With LAK on r²SCAN geometries, we obtain for an In atom (bonded to 5 O; 2.27 Å from the defect) at an O vacancy (charge +2; the missing O was bonded to 1 In, 1 Ga and 1 Zn; nearest metals Ga at 2.2 Å, In at 2.3 Å, Zn at 2.3 Å, Zn at 2.7 Å and Zn at 3.2 Å) in a-InGaZnO4 (cooling rate 3 K/ps) (remark: such values missed their lab check, which had only other elements; a learned potential made the glass) a quadrupole coupling C_Q of ¹¹⁵In of 233 MHz. Calculations on an O atom (neighbours Ga at 1.84 Å (which has 4 O), Ga at 1.93 Å (6 O), Ga at 1.93 Å (5 O); 3.26 Å from the defect) at an O vacancy (charge 0; the missing O was bonded to 1 In and 3 Ga; nearest metals Ga at 1.3 Å, In at 2.2 Å, Ga at 2.4 Å, Ga at 3.0 Å and In at 3.5 Å) in a-In-Ga-O (cation ratio In:Ga = 1:5) with r2SCAN (remark: not checked against measurements; a learned potential made the glass; with the core hole its sign may differ) yield an initial-state O 1s binding-energy shift (relative to its element's mean in the defect-free film) of 0.21 eV and an initial-state O 1s binding-energy shift (relative to the same atom without the defect) of -0.45 eV. Calculations on a C atom (in C4H11O3Si; bonded to 2 H, O and C; one of 2 alike) of the adsorbed product of the step O-Si(OEt)3* + H2O → O-Si(OH)(OEt)2* + EtOH (earlier: Si(OEt)4 binds at O-H and loses OEt as EtOH) on amorphous SiO2 with 4.1 OH per nm² (coverage 0.69 per nm²) with PBEsol ΔSCF on r²SCAN+rVV10 geometries (remark: not checked against measurements; one small patch, and a learned potential made the glass; the surface is metastable, as it has a lower form; the product may have lower forms) yield a core-level C 1s binding-energy shift (relative to C bonded to 2 H, O and C in gaseous Si(OEt)4) of 0.10 eV. Calculations on a lanthanum-for-hafnium substitution (LaHf) in baddeleyite-type HfO2 (charge +2, spin 3/2, about C1 symmetry, nucleus: Hf with 7 O at 2.05 to 2.18 Å, 7.05 Å from the atom with the most spin) with HSE06 (remark: a lower, rearranged state exists; the isotropic part lacks core polarization) yield a principal ¹⁷⁷Hf hyperfine value (smallest in size) of -8.04 MHz, a principal ¹⁷⁷Hf hyperfine value (middle in size) of -8.71 MHz and a principal ¹⁷⁷Hf hyperfine value (largest in size) of -8.87 MHz. Calculations on ScCu2Si2 in I4/mmm, no. 139 (monocrystalline with (100) top facet, current flow in the plane of that facet and normal to [010], zero surface specularity) with r²SCAN + a Boltzmann size-effect model (remark: not checked against measurements; its bulk resistivity comes from a calculation that missed its lab check) yield a square-wire resistivity at 295 K (5 nm wide) of 48.9 μΩ cm, a square-wire resistivity at 295 K (10 nm wide) of 29.4 μΩ cm and a square-wire resistivity at 295 K (20 nm wide) of 19.6 μΩ cm. Calculations on the reaction Ir(CH2CHCH2)(CO)3(g) → Ir(s) + 1/2 CH3CHCH2(g) + 1/2 CH2CCH2(g) + 3 CO(g) with rev-vdW-DF2 (remark: this method missed its lab check, putting depositions too far uphill) yield an electronic reaction energy of 2.32 eV, a reaction free energy with each gas at 1 bar (200 °C) of 0.04 eV, a reaction free energy with each gas at 1 bar (300 °C) of -0.39 eV and a reaction free energy with each gas at 1 bar (400 °C) of -0.81 eV. With LDA, we obtain for parallel bilayer MoSe2 on the sliding pathway with initial state AbA BcB and final state AbA CaC (with +4% biaxial strain applied, stacking notation starts at the bottom, capitals mark anions) (remark: the same calculation in r2SCAN+rVV10 missed its lab check) a width of a shear domain wall (Frenkel-Kontorova model) of 2.89 nm. With RPBE ΔSCF on r²SCAN+rVV10 geometries, we obtain for an S atom (bonded to H and C, and to 2 Mo of the surface) of intact adsorbed EtSH on Mo(110), with half a layer of O in threefold hollows (2×1) (coverage 0.89 per nm²) (remark: not checked against measurements; at best metastable, as a reacted form is lower) a core-level S 2p3/2 binding-energy shift (relative to S bonded to H and C in gaseous EtSH, after adding the adsorbate-free surface's work function) of -0.39 eV. Calculations on the vapor-phase conversion of Ir(CH2CHCH2)(CO)3 and SiH2Cl2 into IrCl(CO)3 and SiH2ClCH2CHCH2 by exchange of ligands with PW6B95-D3(BJ)//ωB97X-D3(BJ) (remark: not checked against measurements; part of the path wasn't followed, so the barrier may be higher) yield an activation enthalpy at 298 K (from separated reactants, singlet path) of 96.0 kJ/mol. Calculations on the reaction Si-H* + MgCp2 → Si-Mg(C5H5)* + CpH (ligand exchange on a hydrogen-ended surface) on Si(100)-(2×1)-H with singly H-terminated dimer atoms (surface cell area 1.18 nm²) with r²SCAN+rVV10 yield a zero-point correction to the activation barrier (from the adsorbed state) of -0.07 eV, a zero-point correction to the transition-state energy (relative to the separated reactants) of -0.07 eV, a zero-point correction to the adsorption energy before reaction of 0.00 eV and a zero-point correction to the reaction energy (from the separated reactants to the separated products) of 0.05 eV. Calculations on a Hf atom (bonded to 4 I, and to O and 2 Ru of the surface) of intact adsorbed HfI4 on (2×2)-O_hcp/Ru(0001) at θ_O = 0.25 (adsorbed at a surface density of 0.99 × 10¹⁴ per cm²) with RPBE ΔSCF on r²SCAN+rVV10 geometries (remark: not checked against measurements; partly dissociated, with a bond stretched by over 18%; a bond of the surface opens; less sure for a transition metal in a compound) yield a core-level Hf 4f7/2 binding-energy shift (relative to Hf bonded to 4 I in gaseous HfI4, after adding the adsorbate-free surface's work function) of -2.48 eV. Calculations on gaseous RuH2(CO)2⁻ (doublet, anion of: dicarbonyldihydridoruthenium) with ωB97X-D3(BJ) yield a Hirshfeld charge on the Ru atom of 0.03 e, a Hirshfeld charge on each H atom of -0.22 e, a Hirshfeld charge on each carbonyl ligand of -0.29 e, a Hirshfeld spin population on the Ru atom of 1.01, a Hirshfeld spin population on each H atom of 0.00 and a Hirshfeld spin population on each carbonyl ligand of -0.01. With ωB97M-V//ωB97X-D3(BJ), we obtain for gaseous Rh(acac)(C2H4) (name: (acetylacetonato)(ethylene)rhodium) a Rh 4d share of the orbital emptied by vertical ionization of 86 %, a Rh 5s share of the orbital emptied by vertical ionization of 6 %, a O 2p share of the orbital emptied by vertical ionization of 4 % and a root-mean-square radius of the orbital emptied by vertical ionization of 1.2 Å. Calculations on solid Co(C6H10)(C5H5) (C6H10 has SMILES C=CCCC=C) (molecular crystal, space group Pc, 2 formula units per primitive cell, an ordered model of a disordered crystal) with PBE0-D4//rev-vdW-DF2 (remark: the same calculation in rev-vdW-DF2 missed its lab check on differences between like compounds) yield a static sublimation energy (no vibrations) of 78.8 kJ/mol, a sublimation enthalpy at 298 K (estimated as the static energy minus 2RT) of 73.8 kJ/mol and a D4 dispersion part of the static sublimation energy of 84.4 kJ/mol. Calculations on the gas-phase oxidative addition Ir(C2H4)(acac) + NH3 → IrH(C2H4)(acac)(NH2) (acac: acetylacetonate) with r²SCAN-D4//ωB97X-D3(BJ) (remark: the same calculation in ωB97M-V missed its lab check on transition metals' reaction enthalpies) yield a reaction enthalpy at 298 K of -137.5 kJ/mol. With RPBE//rev-vdW-DF2, we obtain for the decomposition of surface-bound CH3N(CH)CHCN(CH2)CH3 to surface-bound CH3N(C)CHCN(CH2)CH3 and hydrogen adatom on Co(0001) an activation barrier from the adsorbed reactant of 0.61 eV. Calculations on one Ru atom on free-standing pristine monolayer 1H-WSe2, at 6% biaxial tension with RPBE on r²SCAN+rVV10 geometries (remark: the same calculation in r2SCAN+rVV10 missed its lab check) yield a binding energy (at its deepest site, against the free atom, positive if bound) of 2.98 eV and an energy relative to the free atom (at the transition state for passing through) of -1.86 eV. With r2SCAN, we obtain for V_O–H complex near the a-Al2O3/a-InGa3Zn2O8 interface (4.9 Å from interface 1 on the amorphous InGa3Zn2O8 side) (remark: one site in one model; a lower structure may be missing; the passivant doesn't stay bonded at the defect; includes a wider rearrangement of the stack; its depth differs with its charge; not checked against measurements) a passivation reaction energy (negative if exothermic) exchanging atoms with H2 molecules (Fermi level at mid-gap of amorphous InGa3Zn2O8) of -1.58 eV. With r²SCAN+rVV10//rev-vdW-DF2, we obtain for the reaction Ti(N(CH3)2)4* + H* → Ti(N(CH3)2)3* + HN(CH3)2* on Al-terminated γ-TiAl(110) (remark: the same calculation in rev-vdW-DF2 missed its lab check; a lower path, on which other bonds change too, may exist; the slab's lower magnetic state isn't used) an activation barrier from the separately adsorbed reactants of 1.65 eV. With r²SCAN on HSE06 geometries, we obtain for an iron-for-aluminum substitution (FeAl) in alpha-Al2O3 in R-3c, no. 167 (charge +2, spin 3/2, about C3 symmetry, nucleus: Al with 6 O at 1.82 to 2.03 Å, 2.68 Å from the atom with the most spin) a quadrupole coupling eQVzz/h of ²⁷Al of 5.92 MHz and a net spin on the atom (in its Voronoi cell) of 0.003 electrons. Calculations on antisite disorder in CuAl2 in I4/mcm (long-range order parameter 0.51, where 1 is ordered and 0 random) with r²SCAN on PBEsol geometries (remark: the lattice partly rebuilt itself on relaxing; a cell changed shape, which a film might not allow) yield a density of states at the Fermi level of 0.30 states/(eV atom) and an energy above the perfect crystal of 0.110 eV/atom. With ωB97X-D3(BJ), we obtain for the gas-phase adduct of PtCl2(CO) with HI preceding oxidative addition to form PtHCl2I(CO) (spin multiplicity 1) an entropy at 298 K and 1 bar relative to the separated reactants of -139.1 J/(mol K) and a total Hirshfeld charge on the first reactant's atoms of -0.29 e. With r²SCAN ΔSCF on r²SCAN+rVV10 geometries, we obtain for an F atom (bonded to Hf; one of 2 alike) of intact adsorbed HfF4 on (0001) face of beta-Si3N4 bearing 6.0 NH2 and 6.0 NH species per square nanometre (adsorbed at a surface density of 0.67 × 10¹⁴ per cm²) (remark: its lab check passed, but had no case like this) a core-level F 1s binding energy (from the vacuum level of the adsorbate-free surface, calibrated to one measured line) of 689.62 eV. Calculations on the reaction Mo(cht)(CO)3 → Mo(cht)(CO)2* + CO (Mo(cht)(CO)3 = tricarbonyl(cycloheptatriene)molybdenum) on NH2/NH3-terminated AlN(0001), with NH2 on 3/4 and NH3 on 1/4 of the topmost Al atoms (1.00 nm² surface unit cell) with r²SCAN+rVV10 (remark: the polar slab has an unscreened field) yield a length of the new Mo-N bond in the product of 2.53 Å.